{"formula": "ScMnN2", "sg": "P4/mmm", "xc": "DFT-r2SCAN", "E_f [eV per atom]": -1.34}
{"formula": "Hf3N", "sg": "P2/m", "xc": "DFT-r2SCAN", "E_f [eV per atom]": -0.95}
{"formula": "Bi4HgAu5Cs5", "sg": "C2/m", "xc": "DFT-r2SCAN", "E_f [eV per atom]": -0.42}
{"formula": "WCu2O6", "sg": "P-1", "xc": "DFT-r2SCAN", "E_f [eV per atom]": -1.33}
{"formula": "Hg2Cu2O5", "sg": "P-1", "xc": "r2SCAN+rVV10", "E_f [eV per atom]": -0.53}
{"formula": "TiPb3O4", "sg": "P4/ncc", "xc": "r2SCAN+U+rVV10", "E_f [eV per atom]": -1.72}
{"formula": "BeFe3Cr3Ge2", "sg": "P-62m", "xc": "DFT-r2SCAN", "E_f [eV per atom]": 0.06}
{"formula": "FePSe", "sg": "P21/c", "xc": "DFT-r2SCAN", "E_f [eV per atom]": -0.39}